Simulation summary

[r²SCAN with semicore states] a-InGaZnO4 (cooling rate 270 K/ps), In atom (bonded to 6 O at 2.04 to 2.36 Å), undefected host, quenched structure no. 5 (remark: such values missed their lab check, which had only other elements; a learned potential made the glass): C_Q(¹¹⁵In) = -156 MHz